crystal; space group; system; method; calculated Eg [eV]
CsGeF₃; R3c; -; HSE; 5.49
Cs2ZnPbCl6; Fm-3m; -; r2SCAN50; 6.20
BiInK₂Cl₆; R3; +2.25% shear strain between [11-20] and [0001]; HSE; 3.08
Zr₃SeS₅; R3; +1% biaxial strain in the (0001) plane, other dimensions held; DD-RSH-CAM; 1.98